| crystal | space group | system | theory | remark | result |
|---|---|---|---|---|---|
| Bi3Ag7 | C2/m | on the lattice of Ag7In3 | DFT-PBEsol | - | DOS near EF (about ±0.2 eV) 0.301 states/eV per atom |
| VTaMgO6 | Cm | - | AM05 | doubtful: it includes the strain energy of another functional's geometry | formation energy per atom -2.56 eV per atom |